Calculated properties

Calculations on Sc6AlP2Se3 (C2/m) with r2SCAN yield a nearest neighbours (Sc–P) of 2.61 Å, a nearest neighbours (Sc–Se) of 2.70 Å and a nearest neighbours (Sc–Al) of 2.74 Å. With r²SCAN+rVV10, we obtain for K2Cu2PaTe4 (C2/m) a nearest neighbours (Cu–Te) of 2.64 Å, a nearest neighbours (Pa–Te) of 3.07 Å and a nearest neighbours (K–Te) of 3.46 Å. With r2SCAN, we obtain for SrIr2In3 (Cmcm) a nearest neighbours (Ir–In) of 2.69 Å and a nearest neighbours (Sr–In) of 3.31 Å. Calculations on HfTi3C2Se2 (P3m1) with r2SCAN yield a nearest neighbours (Ti–C) of 2.19 Å, a nearest neighbours (Hf–C) of 2.26 Å and a nearest neighbours (Ti–Se) of 2.63 Å.